DFT results

perovskite TiCaO3 in Pnma, No. 62, P interstitial (P_{i})
functional: r²SCAN, against HSE06's band edges
defect's donor level, below the conduction-band bottom: 0.01 eV
defect's acceptor level, above the valence-band top: 3.91 eV

ZnSiO3 in Ibam, No. 72, Li interstitial (Li_{i})
functional: r²SCAN, against HSE06's band edges
remark: relaxed again into space group Pbca, with a volume 21% smaller than its try's
defect's donor level, below the conduction-band bottom: 0.35 eV
defect's deepest level, from the nearer band edge: 0.35 eV